[DFT-r2SCAN] Ru at the Mo(110)/TiN(111) coincidence interface with Ti-terminated TiN, substitutional at the most loosely packed Mo site, 0.98 nm² per solute, 14:13 supercell matching, rotation 0.8°, in-plane strain in TiN of 0.2% and -2.7% (remark: not checked against measurements; an idealized interface, with no sites tried inside the TiN): segregation energy from substitutional solution in bulk molybdenum (negative when the solute is bound) = -0.61 eV
[RPBE] Cu solute atom in the [001]-tilt Σ5 (310) symmetric grain boundary of bcc Mo, 1 solute atom per 0.78 nm² (remark: the same calculation in r2SCAN missed its lab check): lowest segregation energy, referenced to a substitutional site in bulk Mo (negative values favour segregation) = -0.47 eV
[DFT-r2SCAN] Al segregated to the coincidence interface between Mo(110) and N-terminated wurtzite AlN(0001̄), solute on the most compressed Mo site, one per 0.84 nm², 6:5 cell match, 19.5° rotation, AlN strain 1.4% and -0.6% (remark: not checked against measurements; an idealized interface, with no sites tried inside the AlN): segregation energy from substitutional solution in bulk molybdenum (negative when the solute is bound) = 0.10 eV
[RPBE] interfacial Ti in the Mo(110)/SiO₂(0001) coincidence interface (crystalline SiO₂, α-quartz structure, O-terminated), solute coverage 1 atom per 1.19 nm², 17:6 coincidence cell, 4.7° rotation, SiO₂ strained -0.9% and -4.3% (remark: not checked against measurements; an idealized interface, with no sites tried inside the SiO2; the partner has distorted): lowest segregation energy, referenced to a substitutional site in bulk Mo (negative values favour segregation) = -0.90 eV
[DFT-r2SCAN] Ta at the Mo(110)/Si-terminated 3C-SiC(111) coincidence interface, substitutional at the most loosely packed Mo site, 0.84 nm² per solute, 6:5 supercell matching, rotation 19.5°, in-plane strain in SiC of 2.3% and 0.2% (remark: not checked against measurements; an idealized interface, with no sites tried inside the SiC): segregation energy from substitutional solution in bulk molybdenum (negative when the solute is bound) = 0.03 eV